First-principles data

DFT (r2SCAN) gives a (110) slab of tetragonal MnCo5Ga4 [P4/mmm] (d_slab = 8.0 Å) (remark: doubtful) an average distance from each atom to its closest neighbor of 2.439 Å, an extent of the slab's atomic coordinates along the surface normal of 6.465 Å and a shortest interatomic distance d_min of 2.409 Å.
DFT (r2SCAN) gives a (010) slab of monoclinic Sc3PTe [P2_1/m] (d_slab = 5.8 Å) an average distance from each atom to its closest neighbor of 2.695 Å, an extent of the slab's atomic coordinates along the surface normal of 4.097 Å and a shortest interatomic distance d_min of 2.564 Å.
DFT (r2SCAN) predicts that a (110) slab of tetragonal Mg4Sc5Al [P4/mmm] (d_slab = 7.4 Å) has an average distance from each atom to its closest neighbor of 3.008 Å, an extent of the slab's atomic coordinates along the surface normal of 5.078 Å and a shortest interatomic distance d_min of 2.871 Å.
DFT (r2SCAN) gives a (100) slab of tetragonal ThPd2Ge2 [I4/mmm] (d_slab = 8.5 Å) an average distance from each atom to its closest neighbor of 2.614 Å, an extent of the slab's atomic coordinates along the surface normal of 6.938 Å and a shortest interatomic distance d_min of 2.466 Å.
DFT-PBEsol gives a (001)-cut slab of Hf2CoNi6 (ca. 12 Å thick, in the ordered crystal's own setting, outermost Ni sites occupied by Pt) an average distance from each atom to its closest neighbor of 2.482 Å, a thickness t measured between outermost atomic centres of 10.41 Å and a distance from a substituted site to the nearest host atom in the film of 2.589 Å.
DFT-PBEsol predicts that a (0001)-cut slab of Li (~15 Å thick, outermost Li replaced by Mn) has an average distance from each atom to its closest neighbor of 2.865 Å, a thickness t measured between outermost atomic centres of 11.76 Å and a distance from a substituted site to the nearest host atom in the film of 2.787 Å.
DFT (r2SCAN) gives a (001) slab of tetragonal ScZr8 [I4/mmm] (d_slab = 4.4 Å) an average distance from each atom to its closest neighbor of 3.001 Å, an extent of the slab's atomic coordinates along the surface normal of 2.392 Å and a shortest interatomic distance d_min of 2.968 Å.
DFT (r2SCAN) predicts that a (010) slab of monoclinic Sr5SnSe6 [C2/m] (d_slab = 13.1 Å) has an average distance from each atom to its closest neighbor of 2.980 Å, an extent of the slab's atomic coordinates along the surface normal of 11.11 Å and a shortest interatomic distance d_min of 2.852 Å.
DFT-PBEsol predicts that the (010) surface of CaCuIn2 [Cmcm] (10.6 Å film) has an average distance from each atom to its closest neighbor of 2.771 Å, an extent of the slab's atomic coordinates along the surface normal of 8.869 Å and a shortest interatomic distance d_min of 2.686 Å.
DFT (r2SCAN) predicts that a (010) slab of monoclinic FeTa2O6 [C2/m] (d_slab = 5.6 Å) has an average distance from each atom to its closest neighbor of 1.883 Å, an extent of the slab's atomic coordinates along the surface normal of 4.503 Å and a shortest interatomic distance d_min of 1.768 Å.
hybrid DFT (HSE06) predicts that a (100) slab of orthorhombic ordered Mg0.5Zn0.5Te [Pnma] (d_slab = 11.2 Å) has an average distance from each atom to its closest neighbor of 2.637 Å, an extent of the slab's atomic coordinates along the surface normal of 9.685 Å and a shortest interatomic distance d_min of 2.577 Å.
DFT (r2SCAN) gives a (110) slab of tetragonal In2SbSe [P4/mmm] (d_slab = 5.9 Å) an average distance from each atom to its closest neighbor of 2.862 Å, an extent of the slab's atomic coordinates along the surface normal of 3.761 Å and a shortest interatomic distance d_min of 2.756 Å.
hybrid DFT (HSE06) gives a (110) slab of monoclinic Ca2Nb2O7 [C2/m] (d_slab = 10.9 Å) an average distance from each atom to its closest neighbor of 1.917 Å, an extent of the slab's atomic coordinates along the surface normal of 9.962 Å and a shortest interatomic distance d_min of 1.807 Å.
DFT (r2SCAN) predicts that a (110) slab of tetragonal AuO [I4_1/a] (d_slab = 4.8 Å) has an average distance from each atom to its closest neighbor of 2.002 Å, an extent of the slab's atomic coordinates along the surface normal of 3.480 Å and a shortest interatomic distance d_min of 1.953 Å.
hybrid DFT (HSE06) gives a (10-10) slab of hexagonal CaO [P6_3/mmc] (d_slab = 10.3 Å) an average distance from each atom to its closest neighbor of 2.263 Å, an extent of the slab's atomic coordinates along the surface normal of 7.893 Å and a shortest interatomic distance d_min of 2.250 Å.
DFT (r2SCAN) predicts that a (100) slab of orthorhombic ordered Ga0.5Al0.5N [Pca2_1] (d_slab = 5.4 Å) has an average distance from each atom to its closest neighbor of 1.807 Å, an extent of the slab's atomic coordinates along the surface normal of 3.554 Å and a shortest interatomic distance d_min of 1.765 Å.
r2SCAN+D3(BJ) predicts that a two-dimensional (2D) nanosheet of monoclinic BaBi2O4 [C2/m] (1 monolayer) has an average distance from each atom to its closest neighbor of 2.146 Å, a thickness t measured between outermost atomic centres of 7.070 Å, a lattice parameter along the a axis of 4.419 Å and a cell length b of 6.094 Å.
DFT (r2SCAN) predicts that a (010) slab of orthorhombic Sc6IrAg5 [Cmmm] (d_slab = 7.1 Å) has an average distance from each atom to its closest neighbor of 2.806 Å, an extent of the slab's atomic coordinates along the surface normal of 4.766 Å and a shortest interatomic distance d_min of 2.768 Å.
DFT (r2SCAN) gives the (110) surface of TiNbO4 [I41md] (4.7 Å film) an average distance from each atom to its closest neighbor of 1.868 Å, an extent of the slab's atomic coordinates along the surface normal of 4.435 Å and a shortest interatomic distance d_min of 1.845 Å.
DFT (r2SCAN) predicts that a (11-20) slab of trigonal PtCu2 [P-3m1] (d_slab = 8.0 Å) has an average distance from each atom to its closest neighbor of 2.505 Å, an extent of the slab's atomic coordinates along the surface normal of 6.712 Å and a shortest interatomic distance d_min of 2.396 Å.
hybrid DFT (HSE06) predicts that a (100) slab of tetragonal Sr2AlBiO6 [I4/m] (d_slab = 8.3 Å) has an average distance from each atom to its closest neighbor of 2.004 Å, an extent of the slab's atomic coordinates along the surface normal of 7.985 Å and a shortest interatomic distance d_min of 1.744 Å.
DFT-PBEsol gives a (11-20) slab of rhombohedral FeCoNi3 [R3m] (d_slab = 4.9 Å) an average distance from each atom to its closest neighbor of 2.367 Å, an extent of the slab's atomic coordinates along the surface normal of 3.660 Å and a shortest interatomic distance d_min of 2.348 Å.
DFT (r2SCAN) gives a (010) slab of orthorhombic ZrMoSi [Pnma] (d_slab = 5.2 Å) an average distance from each atom to its closest neighbor of 2.590 Å, an extent of the slab's atomic coordinates along the surface normal of 3.804 Å and a shortest interatomic distance d_min of 2.506 Å.
DFT (r2SCAN) predicts that a (11-20) slab of trigonal CoCu3Al6 [P3m1] (d_slab = 8.1 Å) has an average distance from each atom to its closest neighbor of 2.410 Å, an extent of the slab's atomic coordinates along the surface normal of 6.395 Å and a shortest interatomic distance d_min of 2.320 Å.